| compound | space group | case | method | remark | result |
|---|---|---|---|---|---|
| Ti-Cu-Al compound Ti₄CuAl₃ | #160 | - | HSE03 | - | density of states within about 0.2 eV of the Fermi level 0.584 states/eV per atom |
| In2Sn | C2/m | (001) surface, 19.5 Å film | r2SCAN meta-GGA | - | density of states within about 0.2 eV of the Fermi level 0.450 states/eV per atom |
| Ru-Ir-Pd compound RuIrPd | #156 | (112̄0) surface, 4.1 Å thick film | GGA-PBEsol | - | density of states within about 0.2 eV of the Fermi level 1.540 states/eV per atom |
| Ru5RhPt2 | P3m1 | (11-20) surface, 6.8 Å film | GGA-PBEsol | - | density of states within about 0.2 eV of the Fermi level 1.388 states/eV per atom |
| C2 Ge1 V4 Zn1 | #187 | - | GGA-PBEsol | - | density of states within about 0.2 eV of the Fermi level 0.570 states/eV per atom; shear modulus (Hill average) 116.9 GPa; Young's modulus (Hill average) 289.8 GPa; elastic constant C11 340.7 GPa; elastic constant C12 99.87 GPa; elastic constant C13 122.5 GPa |
| magnesium antimonide (Mg₅Sb) | #65 | (100) surface, 6.6 Å thick film | r2SCAN meta-GGA | - | density of states within about 0.2 eV of the Fermi level 0.407 states/eV per atom |
| Ta6CrRu | I4/mmm | (100) surface, 6.7 Å film | vdW-DF-cx | - | density of states within about 0.2 eV of the Fermi level 1.229 states/eV per atom |
| titanium vanadium carbide (Ti₃V₂C₅) | - | (010) surface slab, thickness ~8 Å, Zr replacing the outermost Ti atoms | GGA-PBEsol | - | density of states within about 0.2 eV of the Fermi level 0.270 states/eV per atom |
| RaMnSbF | P4/nmm | (100) surface, 9.0 Å film | HSE03 | not the ground state | density of states within about 0.2 eV of the Fermi level 0.299 states/eV per atom; spin polarisation near the Fermi level 74.45 %; largest spin moment on one atom 4.085 μB |
| scandium cobalt silicide (Sc₂CoSi₂) | #127 | - | r2SCAN+rVV10 | - | density of states within about 0.2 eV of the Fermi level 0.687 states/eV per atom |
| magnesium vanadium selenide (MgV₂Se₄) | #12 | (010) surface, 5.1 Å thick film | GGA-PBEsol | - | density of states within about 0.2 eV of the Fermi level 0.365 states/eV per atom; spin polarisation near the Fermi level 43.69 %; largest spin moment on one atom 1.677 μB |
| Ba2Ag2Sn | - | (010) film, about 13 Å thick (on the ordered crystal's own axes), with Zn for the outermost Ag | GGA-PBEsol | - | density of states within about 0.2 eV of the Fermi level 0.495 states/eV per atom |
| Mg-Pt-In compound MgPtIn | #107 | (100) surface, 13.9 Å thick film | optB88-vdW | - | density of states within about 0.2 eV of the Fermi level 0.271 states/eV per atom |
| Ni-Au-Cu compound Ni₂AuCu | #119 | (100) surface, 5.5 Å thick film | GGA-PBEsol | - | density of states within about 0.2 eV of the Fermi level 1.383 states/eV per atom; largest spin moment on one atom 0.544 μB |
| Pd7SnGe2 | I4/mmm | (100) surface, 6.0 Å film | GGA-PBEsol | - | density of states within about 0.2 eV of the Fermi level 0.350 states/eV per atom |
| PdCuZnAl | - | (110) film, about 11 Å thick, with Ga for the outermost Al | BEEF-vdW | doubtful | density of states within about 0.2 eV of the Fermi level 0.308 states/eV per atom |